Computed values

Compound; Symmetry; Case; Method; Remark; Result
amorphous InGaZnO₄; -; "In atom (with a share of the trapped electrons; neighbours O at 2.04, 2.20, 2.23 and 2.37 Å; nearest metal Zn at 2.94 Å; 2.05 Å from the defect) at an O vacancy holding one H (charge -1; as H on metal; the missing O was bonded to 3 In and 1 Zn; nearest metals In at 1.7 Å, Zn at 1.7 Å, In at 2.1 Å, In at 2.5 Å and Ga at 3.6 Å)"; HSE06 on r²SCAN geometries; "such values missed their lab check, which had only other elements; a learned potential made the glass; it may ionize in a larger cell; metals trap two of the electrons, and in HSE06 such forms are almost never as stable as charge +1"; "¹¹⁵In quadrupole coupling C_Q (eQV_zz/h) -300 MHz; quadrupole asymmetry parameter η 0.28"
the aqueous cleavage of the Si-N bond of SiF3-NHSiH3 (a cluster model of silicon nitride) by H2SO4; -; 3 further explicit waters, etchant at 1 mol/L, its parts already together, associative path; ωB97M-V/C-PCM//B3LYP-D4; "this method missed its lab check; counts from a minimum that may not be reached; rough, as its top isn't a saddle; ωB97M-V's Si-N barriers are far below those from measured etch rates"; "maximum Gibbs energy rise from the reactants or any on- or off-path minimum to a later transition state at 25 °C 57.1 kJ mol⁻¹; per-bond log10 TST rate (rate in s⁻¹) for 1 M preassociated etchant at T = 25 °C 2.8"
amorphous InZnO_x (In/Zn = 1/3); -; "O atom (of a hydroxyl; neighbours Zn at 1.92 Å (which has 4 O), Zn at 2.13 Å (4 O); H at 0.967 Å; 0.97 Å from the defect) at interstitial H (charge -1; as a hydroxyl; nearest metals Zn at 2.5 Å, Zn at 2.6 Å, Zn at 2.7 Å, Zn at 2.7 Å and In at 2.9 Å)"; r²SCAN ΔSCF; "a learned potential made the glass; it may ionize in a larger cell; metals trap two of the electrons, and in HSE06 such forms are almost never as stable as charge +1; includes a lasting rearrangement of the glass; without the cell's charged background, about 0.2 eV higher per unit of positive charge"; ΔBE(O 1s) relative to the O mean in the defect-free film 0.57 eV
alpha-aluminum oxide; -; N–Zr complex (NO–ZrAl), charge 0; DFT (r2SCAN); -; "O Bader charge (one atom, 3.5 Å from the defect center) -1.68 e; O Bader charge (one atom, 3.6 Å from the defect center) -1.68 e"
Ru substituting for Si at the (101) twin boundary in MnP-type NiSi; -; one solute atom per 1.01 nm²; RPBE; "not checked against measurements; may depend strongly on the coverage; the solute relaxes over 1 Å off that site"; ΔE_seg for the lowest-energy segregation site, bulk NiSi substitutional reference (negative = attractive) -1.18 eV
the aqueous cleavage of the Si-O bond of Si(CH3)(OH)2-OSiH3 (a cluster model of a low-k organosilicate) by water; -; 6 further explicit waters, in pure water, associative path; LC-ωPBE-D3(BJ)/SMD//B3LYP-D4; "this method missed its lab check; in ωB97M-V/SMD it lies below a neighboring minimum, so is no barrier from that side"; Gibbs free energy of the first transition state (Si-O bond formation and 2 H transfers) relative to the separated reactants at 25 °C 88.7 kJ mol⁻¹
adsorbed CH₃CH(CH₃)OH → adsorbed CH₃C(CH₃)OH + adsorbed H on Ru(0001) bearing 1.9 adsorbed chd per nm²; -; 1.59 nm² cell, chd: 1,3-cyclohexadiene; optB88-vdW//rev-vdW-DF2; the same calculation in rev-vdW-DF2 missed its lab check on clean surfaces' barriers; barrier height from the adsorbed reactant to the transition state 1.00 eV
rutile TiO2; P42/mnm; Pt on Ti's site, net spin 1 μB at charge +1 and 0 μB at charge 0; HISS; "the carrier changes its orbital on the way; depends on the cell's size; such barriers missed their lab check, and real ones can be far lower"; "ΔE_b for electron capture, q = +1 (classical, from potential energy curves along the configuration coordinate) 1.29 eV; Marcus barrier for conduction-band electron capture by the +1 charge state 1.14 eV"
initially bare diamond(100), with symmetric dimers (2×1), after adsorbing 4.0 HCl per nm²; -; 1.01 nm² cell; RPBE//r²SCAN+rVV10; "r2SCAN+rVV10 missed its lab check on level shifts; r2SCAN+rVV10's magnetism here may be an artefact"; ΔE_vac vs. the unmodified surface (referenced to the potential deep in the slab) -0.34 eV
β-Si₃N₄(0001) with a mixed termination of 6.0 NH₂ nm⁻² and 6.0 NH nm⁻²; -; "etch step (*N)2(*NH)Hf(NH2) + HF(g) → (*N)2(*NH)HfF + NH3(g) (HF replacing NH2; Hf in place of the reacting Si atom; the site also has a dative bond to *NH), 1.50 nm² cell"; r²SCAN+rVV10; a proton is already shared or passed in the adsorbed state; ZPE correction to the reactant adsorption energy 0.15 eV
O interstitial near the amorphous SiO₂/amorphous InGaZnO₄ interface; -; 1.8 Å into the amorphous InGaZnO4 from interface 1, bonded to 1 In + 1 Si + 1 Zn at charge +2, bonded to 1 In + 1 Si + 1 Zn at charge -2, Fermi level at the VBM of amorphous InGaZnO4, against O2 molecules; hybrid DFT (HSE06); "one site in one model; the defect moves or rebonds away from this site; not converged with the cell's size; not checked against measurements"; "defect formation energy E_f for q = +1 -0.73 eV; defect formation energy E_f for q = 0 0.92 eV"
disilicon dinitride oxide; Cmc2₁, No. 36; decohesion between adjacent (110) planes, sinoite structure, axes c < b < a; DFT (r2SCAN); "this method missed its lab check; leaves out plastic flow and lattice trapping"; "lowest mode-I Griffith critical stress intensity K_G among all crack-front directions 0.98 MPa m^0.5; highest mode-I Griffith critical stress intensity K_G among all crack-front directions 1.02 MPa m^0.5"
H elimination from adsorbed Ti(CH₃)Cl₃ to adsorbed Ti(CH₂)Cl₃ on Al-terminated Al₃Ti(110) already carrying 17.1 H/nm²; -; 1.4 nm² cell; harmonic transition-state theory on rev-vdW-DF2; "this method missed its lab check on clean surfaces' barriers; the search may have missed a lower arrangement of the layer; a lower path may have been missed; any barrier to entering the layer is left out; may be too fast, as any rise to the separated fragments isn't counted"; log10 of the reactive sticking probability at 300 °C, assuming no blocking by the layer -5.5
amorphous GaZnO_x (Ga/Zn = 1/1); -; Zn atom (bonded to 3 O at 1.88 to 1.93 Å), defect-free, quenched sample 3; DFT (r2SCAN); "such values missed their lab check; a learned potential made the glass"; "C_Q(⁶⁷Zn) 53.0 MHz; quadrupole asymmetry parameter η 0.28"
amorphous GaZnO_x (Ga/Zn = 1/2); -; "Zn atom (bonded to 4 O; 3.33 Å from the defect) at an O vacancy with one H 3.9 Å away (charge -1; as H on metal; the missing O was bonded to 1 Ga and 3 Zn; the metals nearest to the vacant site are Zn at 1.5 Å, Zn at 1.6 Å, Zn at 1.8 Å, Zn at 2.0 Å and Zn at 3.3 Å)"; LAK on r²SCAN geometries; "such values missed their lab check; a learned potential made the glass; metals trap two of the electrons, and in HSE06 such forms are almost never as stable as charge +1"; C_Q(⁶⁷Zn) 12.5 MHz
amorphous InGaO_x (In/Ga = 3/1); -; "O atom (bonded to 4 In; 3.59 Å from the defect) at an O vacancy holding two H (charge +2; as one H on metal and a hydroxyl; the missing O was bonded to 3 In and 1 Ga; nearest metals Ga at 2.0 Å, In at 2.1 Å, In at 2.2 Å, In at 2.4 Å and In at 3.6 Å)"; LAK on r²SCAN geometries; "such values missed their lab check; a learned potential made the glass; the sign means little, as η is near 1"; C_Q (e²qQ/h) of ¹⁷O 2.44 MHz
short-circuited RhAl(001)/Ga₀.₆₇Sc₀.₃₃N(0001)/RhAl(001) capacitor with a wurtzite film and Rh-terminated electrodes; -; 8 cation planes thick, ordered alloy with zigzag chains of the rarer cation, CsCl-type RhAl strained to fit the film, abrupt single-domain model, at the interface that the polarization points away from; r²SCAN+rVV10; not checked against measurements; "2D density of N(film)···Rh(electrode) close contacts 11.7 per nm²; closest N(film)···Rh(electrode) contact 2.02 Å; average length of interfacial contacts between N atoms of the film and Rh atoms of the electrode 2.12 Å; 2D density of Ga(film)···Rh(electrode) close contacts 10.6 per nm²; closest Ga(film)···Rh(electrode) contact 2.73 Å; average length of interfacial contacts between Ga atoms of the film and Rh atoms of the electrode 2.99 Å"
HfO₂(001) (monoclinic, clean surface); -; "F atom (in C5HF6O2; bonded to C; F-C 1.35 Å; one of 3 alike) of reacted hexafluoroacetylacetone (enol) (split into C5HF6O2 (on Hf and O) and H (on O)), coverage 0.95 per nm²"; r²SCAN ΔSCF on r²SCAN+rVV10 geometries; "its lab check passed, but had no case like this; the surface is metastable, as it has a lower form; other products may be lower"; F 1s core-level binding energy (CLBE, from the surface's pre-adsorption vacuum level, aligned to one measured peak) 692.66 eV
InGaZnO₄ (space group R3m) doped with 1.4×10²¹ cm⁻³ Re on 11.1% of the In sites; -; crystal with Ga and Zn in separate layers, periodic array of neutral dopants, at the undoped r2SCAN lattice, no spin-orbit coupling; HSE06 on r²SCAN geometries; not checked against measurements; "computed mean height above the valence band edge of the majority-spin impurity band in the forbidden gap 1.05 eV; computed lower edge of the majority-spin in-gap impurity band relative to the VBM 0.89 eV; computed majority-spin in-gap impurity band maximum above the valence band edge 1.14 eV; proportion of majority-spin in-gap impurity band states occupied by electrons 100 %; degree of localisation on Re of the majority-spin impurity band in the gap 65 %; degree of localisation of the majority-spin in-gap impurity band on the atoms neighbouring Re 19 %"
single Pt adatom on Al(111) with both in-plane lattice constants reduced by 3%; -; -; transition-state theory on r²SCAN+rVV10; "not checked against measurements; only a scale, as the barrier is under 3 kT"; "adatom hop rate per path along the easy diffusion direction at 250 °C 1.9e+11 s⁻¹; adatom hop rate per path along the easy diffusion direction at 400 °C 3.3e+11 s⁻¹"
vapor-phase conversion of RhCl₃ to Rh(CH₃CH(CH₃)O)Cl₂ by protonolysis with CH₃CH(CH₃)OH (byproduct HCl); -; -; r²SCAN-D4//ωB97X-D3(BJ); "the same calculation in ωB97M-V missed its lab check on transition metals' reaction enthalpies; a ground state's spin is unsure"; ΔH_rxn at 298 K -10.6 kJ mol⁻¹
clean (111) surface of Ir; -; reaction Ru(EtCp)2 → C14H17Ru* + H* (dissociative adsorption), 1.02 nm² cell; RPBE//r²SCAN+rVV10; not checked against measurements; ΔE_ads before reaction (negative if bound) 0.67 eV
Si-C bond rupture in the SiF₃-CH₂F model cluster by HF₂⁻(aq), representing a pristine or plasma-processed low-k film; -; 3 further explicit waters, etchant at 1 mol/L, associative path; LC-ωPBE-D3(BJ)/SMD//B3LYP-D4; "this method missed its lab check; no saddle was found, so a constrained structure stands in for it"; Gibbs energy of activation for TS1 measured from the separated reactants (Si-F formation and H transfer, 25 °C) 33.5 kJ mol⁻¹
the reactant complex of the gas-phase protolysis B(CH3)3 + N2H4 → B(CH3)2(NHNH2) + CH4; -; singlet; ωB97X-D3(BJ); -; "separation of the hydrogen and carbon atoms between which the reaction forms a bond 2.68 Å; H-C Mayer bond order (bond formed by the reaction) 0.00"